Simulation summary

## low-density a-InGaZnO4 model with ρ = 5.24 g·cm⁻³, O atom (bonded to 1 In, 1 Ga and 1 Zn; 3.03 Å from the defect) at an O vacancy (charge 0; the missing O was bonded to 1 Ga and 2 Zn; nearest metals Zn at 1.4 Å, Zn at 1.6 Å, Ga at 1.6 Å, Zn at 3.5 Å and Ga at 3.6 Å)
DFT (r2SCAN) results
remark: not checked against measurements; a learned potential made the glass; with the core hole its sign may differ
initial-state contribution to the O 1s binding energy shift from the average over O atoms in the defect-free film: 0.03 eV
initial-state oxygen 1s core-electron binding energy minus that of the same atom without the defect: 0.09 eV